{"compound": "a-SiO₂ slab with 4.1 surface OH per nm²", "system": "reaction O-H* + Ru(EtCp)2 → O-Ru(EtCp)* + EtCpH (Ru(EtCp)2 = bis(ethylcyclopentadienyl)ruthenium) at a full inhibitor layer of tris(dimethylamino)(methyl)silane (bound by SiMe(NMe2)3 + H* → SiC5H15N2* + C2H7N; 1.4 per nm²), cell footprint 1.45 nm², gas pressure set to 10 Pa", "method": "transition-state theory on r²SCAN+rVV10", "remark": "not checked against measurements; one patch of a glass that a learned potential made; the product can fall back, so it assumes a further step that takes 1 s; the slab has a lower form; with estimated vibrations", "log₁₀ of the net reaction rate per surface site (s⁻¹) at 150 °C, side reactions ignored": -24.3, "log₁₀ of the net reaction rate per surface site (s⁻¹) at 250 °C, side reactions ignored": -20.3, "log₁₀ of the net reaction rate per surface site (s⁻¹) at 350 °C, side reactions ignored": -16.9}